{"formula": "BaMoO₄(101) [I4₁/a] with an AgYTe₂(101) [P4̄2₁m] overlayer", "xc": "r²SCAN+rVV10 with HSE06 band edges", "VBO (AgYTe₂ − BaMoO₄) [eV]": 2.69, "CBO (AgYTe₂ − BaMoO₄) [eV]": -1.40}
{"formula": "ZnGeAs₂(101) [I4̄2d] deposited on MgSiAs₂(101) [I4̄2d], lattice match 2", "xc": "r²SCAN+rVV10", "interfacial work of separation [J/m^2]": 1.74, "shortest interatomic distance across the interface [Å]": 2.37, "interface dipole [eV]": 0.45}
{"formula": "AlAsSb (Sb fraction 0.9375)/GaAsSb (Sb fraction 0.8125) heterostructure on a (001) GaSb substrate", "xc": "HSE06 with spin–orbit coupling", "CBO (GaAs₀.₁₈₇₅Sb₀.₈₁₂₅ − AlAs₀.₀₆₂₅Sb₀.₉₃₇₅) [eV]": -0.679, "VBO (AlAs₀.₀₆₂₅Sb₀.₉₃₇₅ − GaAs₀.₁₈₇₅Sb₀.₈₁₂₅) [eV]": -0.451, "calculated band gap of AlAs₀.₀₆₂₅Sb₀.₉₃₇₅ [eV]": 1.502, "calculated band gap of GaAs₀.₁₈₇₅Sb₀.₈₁₂₅ [eV]": 0.371}
{"formula": "IrAs₃(110) [Im3̄] deposited on BaSiO₃(001) [P2₁2₁2₁]", "xc": "r²SCAN+rVV10", "interfacial work of separation [J/m^2]": 0.64, "shortest interatomic distance across the interface [Å]": 2.03, "interface dipole [eV]": 1.73}
{"formula": "Ra(111) [Im3̄m]/Cu₂HgSiS₄(010) [Pmn2₁] interface", "xc": "r²SCAN+rVV10 with HSE06 band edges", "remark": "this method failed a lab check: a barrier's change between two metals on one substrate", "n-SBH [eV]": 0.98, "p-SBH [eV]": 0.66}
{"formula": "3C-SiC(110)/NbO interface", "xc": "r²SCAN with HSE06 band edges", "remark": "this method failed its lab check", "n-SBH [eV]": 0.66, "p-SBH [eV]": 1.56}
{"formula": "ML antimonene in contact with NiSi₂(111)", "xc": "r²SCAN+rVV10 with HSE06 band edges", "remark": "the sheet didn't stay whole; this method failed a lab check: a barrier's change between two contacts, against spectra", "n-SBH [eV]": 1.019, "p-SBH [eV]": 0.451}
{"formula": "I-42d CdSnP2(101) on F-43m SiC(110)", "xc": "r²SCAN+rVV10 with HSE06 band edges", "VBO (CdSnP₂ − SiC) [eV]": 1.35, "CBO (CdSnP₂ − SiC) [eV]": 0.33}
{"formula": "Al₂O₃(100) [C2/m] deposited on Fe(100) [Im3̄m]", "xc": "r²SCAN+rVV10", "remark": "this method missed its lab check", "out-of-plane static εr of the film": 8.11}
{"formula": "platinum contact on GaN, Pt(001)/GaN(0001), with phosphorus on the nitrogen site at the interface", "case": "incorporated dose: 1.42x10^14 at/cm2", "xc": "r²SCAN", "remark": "the cell has a built-in field; a lone dopant may differ; an idealized interface; this method failed its lab check on Si and Ge", "electron injection barrier at the contact [eV]": 0.52, "hole barrier height [eV]": 1.83}
{"formula": "AlGaAs (Al fraction 0.4375)/GaAsP (P fraction 0.375) heterostructure on a (110) GaAs substrate", "xc": "HSE06 with spin–orbit coupling", "CBO (GaAs₀.₆₂₅P₀.₃₇₅ − Al₀.₄₃₇₅Ga₀.₅₆₂₅As) [eV]": -0.242, "VBO (Al₀.₄₃₇₅Ga₀.₅₆₂₅As − GaAs₀.₆₂₅P₀.₃₇₅) [eV]": -0.131, "calculated band gap of Al₀.₄₃₇₅Ga₀.₅₆₂₅As [eV]": 1.921, "calculated band gap of GaAs₀.₆₂₅P₀.₃₇₅ [eV]": 1.548}
{"formula": "3C-SiC(100)/CuAl₂ interface", "xc": "r²SCAN", "interfacial energy σ [J/m^2]": 1.92}